Sr7Mg16MnP16 (space group Cm)
functional: r²SCANh
remark: the magnetic order is undecided
maximum magnetic moment on an individual atom: 4.51 μ_B
magnetisation μ_0M: 0.00 T
lowest energy among non-FM spin configurations, referenced to FM: 0.0 meV per magnetic atom

A15 V3Pd
functional: DFT (r2SCAN)
maximum magnetic moment on an individual atom: 0.91 μ_B
magnetisation μ_0M: 0.00 T
magnitude of the spin polarization at the Fermi level: 0.00 %
lowest energy among non-FM spin configurations, referenced to FM: -37 meV per magnetic atom

VSi15(CN2)8N16 (space group P1)
functional: DFT (r2SCAN)
remark: the magnetic order is undecided
maximum magnetic moment on an individual atom: 0.75 μ_B
magnetisation μ_0M: 0.02 T
lowest energy among non-FM spin configurations, referenced to FM: 0.0 meV per magnetic atom

CrTiBr6 (space group P-31c)
functional: r²SCAN+rVV10
maximum magnetic moment on an individual atom: 2.87 μ_B
magnetisation μ_0M: 0.00 T
lowest energy among non-FM spin configurations, referenced to FM: -6 meV per magnetic atom

Zr2CoP (space group P21/m)
functional: DFT (r2SCAN)
maximum magnetic moment on an individual atom: 0.85 μ_B
magnetisation μ_0M: 0.00 T
magnitude of the spin polarization at the Fermi level: 0.00 %
lowest energy among non-FM spin configurations, referenced to FM: -13 meV per magnetic atom

BiRuO5 (space group P1)
functional: r²SCAN+rVV10
maximum magnetic moment on an individual atom: 0.43 μ_B
magnetisation μ_0M: 0.00 T
lowest energy among non-FM spin configurations, referenced to FM: -4 meV per magnetic atom

Fe4Al3 (space group I4/mmm)
functional: DFT (r2SCAN)
maximum magnetic moment on an individual atom: 2.63 μ_B
magnetisation μ_0M: 0.00 T
magnitude of the spin polarization at the Fermi level: 0.00 %
lowest energy among non-FM spin configurations, referenced to FM: -12 meV per magnetic atom

Gd2SnO5 (space group Pnma)
functional: DFT (r2SCAN)
remark: the magnetic order is undecided
maximum magnetic moment on an individual atom: 6.88 μ_B
magnetisation μ_0M: 0.00 T
lowest energy among non-FM spin configurations, referenced to FM: -2.1 meV per magnetic atom

Al15RuW8O48 (space group P312)
functional: hybrid DFT (HSE06)
remark: the magnetic order is undecided
maximum magnetic moment on an individual atom: 0.62 μ_B
magnetisation μ_0M: 0.02 T

MgMnTe2 (space group P-4m2)
functional: r²SCAN+rVV10
maximum magnetic moment on an individual atom: 4.36 μ_B
magnetisation μ_0M: 0.00 T
lowest energy among non-FM spin configurations, referenced to FM: -59 meV per magnetic atom

Fe7Co (space group Im-3m)
functional: DFT (r2SCAN)
maximum magnetic moment on an individual atom: 2.82 μ_B
magnetisation μ_0M: 2.55 T
magnitude of the spin polarization at the Fermi level: 64 %
lowest energy among non-FM spin configurations, referenced to FM: 174 meV per magnetic atom

Pd3Ag (space group I4/mmm)
functional: DFT (r2SCAN)
remark: the magnetic order is undecided
maximum magnetic moment on an individual atom: 0.28 μ_B
magnetisation μ_0M: 0.13 T
magnitude of the spin polarization at the Fermi level: 39 %
lowest energy among non-FM spin configurations, referenced to FM: 4 meV per magnetic atom